formula	symmetry	system	theory	remark	result	observed
Sr3BaO8	Fmmm	-3% uniaxial strain parallel to [001]	vdW-DF	-	cell volume per atom 17 Å³ per atom	-
Mn2GeCl6	P-31m	-	PBEsol+DMFT	-	largest screened d-shell local moment in the paramagnetic phase 4.870 Bohr magnetons; largest instantaneous d-electron local moment 4.883 Bohr magnetons	-
YSc3AlN5	Imm2	-	HSE06	-	strong-absorption edge at α = 10 × 10⁴ cm⁻¹ 2.556 eV; R(589 nm) 25.96 %; refractive index at 589 nm 3.068; k at 589 nm 0.166; refractive index at 193 nm 2.630; k at 193 nm 1.374	-
Ag2ScNaCl6	R3	-	HSE06	-	length of lattice vector a 6.831 Å; unit-cell edge length c 18.24 Å; mass density 3.354 g/cc; average nearest-neighbour interatomic distance 2.557 Å; shortest Sc nearest-neighbour distance 2.499 Å; longest Sc–neighbour distance in the first coordination sphere 2.506 Å	-
FePd7	Fm-3m	+2.25% biaxial strain in the (110) plane	r²SCAN	-	magnetization M 0.7 Bohr magnetons per atom	-
spinel Ni2GeO4	-	-	SCAN	-	largest local magnetic moment (spin contribution) 1.671 Bohr magnetons	ordered moment = 2.2 μB (spinel, for Ni, neutron diffraction)
AlZr3N	Cmcm	biaxial ε_∥ = -0.8%, (010) plane	r²SCAN	-	longest N–neighbour distance in the first coordination sphere 2.292 Å; strain perpendicular to the (010) plane 0.674 %	-
BiN2F5	Immm	+3% biaxial strain in the (100) plane, other dimensions held	OFR2	-	theoretical E_g (direct) 2.804 eV	-
Au4Li3NaBr8	R-3m	biaxial ε_∥ = +2.4%, (0001) plane	PET-MAD-S 1.6 (machine-learned potential)	-	E_strain 2.145 meV atom⁻¹; direction-averaged in-plane stress σ_ip (positive for tension) 0.489 GPa	-
HfGeO4	Cmmm	biaxial ε_∥ = -1.2%, (100) plane	WC	-	E_strain 5.184 meV atom⁻¹; direction-averaged in-plane stress σ_ip (positive for tension) -6.401 GPa	-
MoMn2N	R3m	+2% biaxial strain parallel to (11-20), zero out-of-plane strain	PBEsol	-	magnetization M 0.4 Bohr magnetons per atom	-
full-Heusler Co2MnGe	-	biaxial ε_∥ = +1%, (111) plane	r²SCAN	-	magnetization M 1.3 Bohr magnetons per atom	unstrained Co2MnGe (L21, Fm-3m): saturation moment per atom = 1.28 μB (spontaneous magnetisation at 4.2 or 5 K)
Y3AlO6	R3	at 9 GPa	r²SCAN	-	theoretical band gap 5.3 eV	-
TiMgCl6	R-3	-	r²SCAN	-	second-order elastic constant C33 70.88 GPa; second-order elastic constant C44 26.95 GPa; Poisson's ratio (Hill) 0.184; longitudinal acoustic velocity (polycrystalline average) 4.732 km s⁻¹; transverse elastic wave velocity in the polycrystal 2.946 km s⁻¹; Debye temperature Θ_D from the average sound velocity 341.6 K	-
FeTi2S4	Fd-3m	at 4 GPa	PBEsol	-	length of lattice vector a 9.741 Å; mass density 4.022 g/cc; average nearest-neighbour interatomic distance 2.225 Å; shortest Fe nearest-neighbour distance 2.149 Å; longest Fe–neighbour distance in the first coordination sphere 2.152 Å; (V − V_0)/V_0 -3.639 %	FeTi2S4 (heideite, C2/m) at ambient pressure: density = 3.95 g/cm³
Ag3Nb5	Cmm2	-	PBEsol	-	cell volume per atom 17 Å³ per atom	-
BiSrK	P4/nmm	-	PBEsol	doubtful	directionally averaged hole effective mass (harmonic mean) 1.223 m₀	-
PbH4	C2/c	at 2 GPa	HSE06+D3	-	cell volume per atom 13 Å³ per atom	-
AlTaTi2	P4/mmm	-	HSE06	-	cell volume per atom 17 Å³ per atom	-
Cd3S2Te	Cm	+4.5% biaxial strain parallel to (001), zero out-of-plane strain	PBE0-1/3	-	theoretical band gap 2.5 eV	-
GaInTi2	P4/mmm	-	LDA	-	electronic density of states near the Fermi level (within about 0.2 eV) 0.754 states/eV per atom; mean Fermi velocity ⟨v_F⟩ 3.290 10⁵ m/s	-
GaPt6Sc	P4/mmm	-	SevenNet-l3i5 (machine-learned potential)	-	bulk modulus 200 GPa	-
Ir4FeSr2Ge3	P-4m2	-1.5% uniaxial strain parallel to [110]	LDA+SOC	-	electronic density of states near the Fermi level (within about 0.2 eV) 0.653 states/eV per atom; largest local magnetic moment (spin contribution) 2.482 Bohr magnetons; maximum on-site orbital magnetic moment (absolute value) 0.093 Bohr magnetons	-
TiSi3VC5	P3m1	on the lattice of TiSi3TaC5	PBEsol+SOC	-	electronic density of states near the Fermi level (within about 0.2 eV) 0.334 states/eV per atom; largest local magnetic moment (spin contribution) 0.188 Bohr magnetons; maximum on-site orbital magnetic moment (absolute value) 0.002 Bohr magnetons	-